First-principles data

Lu1 O8 Tl1 W2 (No. 164) by r²SCAN => density 6.32 g/cm³, energy above competing phases 47 meV/atom, cohesive energy 6.28 eV/atom
CaC2-type lutetium dicarbide (No. 139) by r²SCANh => density 8.64 g/cm³ [measured: density = 8.728 g/cm³ (X-ray)]
Ba1 Bi1 I1 O2 (No. 63) by r²SCAN => density 6.56 g/cm³, energy above competing phases -75 meV/atom, cohesive energy 4.27 eV/atom
K2GeF6 (P63mc) by r²SCAN => density 3.38 g/cm³, energy above competing phases -64 meV/atom, cohesive energy 4.20 eV/atom [measured: K2GeF6 (hexagonal): density = 3.32 g/cm³]